Calculated properties

C4 Hf1 Ta3 [Pm-3m]
functional: DFT-r2SCAN
intraband plasma frequency Ω_p: 7.4 eV
rms Fermi velocity √⟨v_F²⟩: 0.93 ×10⁶ m/s
ω_log: 21 meV
coupling-weighted RMS phonon energy: 38 meV
electron-phonon coupling constant λ times mean square phonon energy: 1200 meV²
phonon energy at which the cumulative electron-phonon coupling λ(ω) reaches half its total: 16 meV

Ca1 Ge1 O8 P2 [C2/c]
functional: DFT-r2SCAN
static k value: 8